DFT results

crystal, case, functional, remark, ΔBE(In 3d) relative to the In mean in the defect-free film [eV]
amorphous InGaZnO₄ cooled from the melt at 3 K/ps, "In atom (neighbours O at 2.13, 2.13, 2.22 and 2.28 Å; H at 1.77 Å; nearest metal Zn at 3.19 Å; 1.77 Å from the defect) at an O vacancy holding one H (charge -1; as H on metal; the missing O was bonded to 1 In, 1 Ga and 2 Zn; nearest metals Ga at 1.7 Å, Zn at 1.9 Å, In at 2.4 Å, Zn at 2.5 Å and Ga at 3.5 Å)", r²SCAN ΔSCF, "not checked against measurements; a learned potential made the glass; it may ionize in a larger cell; metals trap two of the electrons, and in HSE06 such forms are almost never as stable as charge +1; without the cell's charged background, about 0.2 eV higher per unit of positive charge", -0.21